At the r2SCAN meta-GGA level, RhRu2 (space group #15) (uniaxial strain ε = +2.4% along [001]) shows a maximum first-shell Ru–neighbour separation r_max of 2.717 angstrom and an average Poisson strain of -0.696 %.

At the DFT (PBE) level, Co7Ru (space group #38) shows a maximum first-shell Ru–neighbour separation r_max of 2.569 angstrom.

At the r2SCAN meta-GGA level, marcasite-type ruthenium diantimonide ((001) in-plane biaxial strain of -1%) shows a maximum first-shell Ru–neighbour separation r_max of 2.649 angstrom and a strain along the (001) plane normal of 0.576 %.

According to DFT (PBEsol), ORuS (space group #31) ((001) in-plane biaxial strain of +1.6%) has a maximum first-shell Ru–neighbour separation r_max of 2.276 angstrom and a strain along the (001) plane normal of -1.400 %.

According to DFT (PBE), Ge4Ni2PdRu (space group #6) ((100) in-plane biaxial strain of +2.25%) has a maximum first-shell Ru–neighbour separation r_max of 2.588 angstrom and a strain along the (100) plane normal of -2.422 %.

At the r2SCAN meta-GGA level, Na4RuPtSb4 (space group C2/m) (+1.5% uniaxial strain along [010]) shows a maximum first-shell Ru–neighbour separation r_max of 3.044 angstrom.

According to DFT (PBEsol), IrRu3 (space group #44) ((100) in-plane biaxial strain of -0.8%) has a maximum first-shell Ru–neighbour separation r_max of 2.713 angstrom and a strain along the (100) plane normal of 0.523 %.

According to r2SCAN meta-GGA, RhRu (space group #5) ((010) in-plane biaxial strain of +1%) has a maximum first-shell Ru–neighbour separation r_max of 2.744 angstrom and a strain along the (010) plane normal of -0.669 %.

At the DFT (PBE) level, Ru5Ta3W2 (space group #10) ((001) in-plane biaxial strain of +2%) shows a maximum first-shell Ru–neighbour separation r_max of 3.122 angstrom and a strain along the (001) plane normal of -1.943 %.

At the r2SCAN meta-GGA level, TiTa5Ru6 (space group P2/m) (-2% biaxial strain in the (010) plane) shows a maximum first-shell Ru–neighbour separation r_max of 3.080 angstrom and a strain along the (010) plane normal of 2.024 %.

At the r2SCAN meta-GGA level, CoIrRuTa (space group #47) (uniaxial strain ε = +1.6% along [100]) shows a maximum first-shell Ru–neighbour separation r_max of 2.709 angstrom and an average Poisson strain of -0.595 %.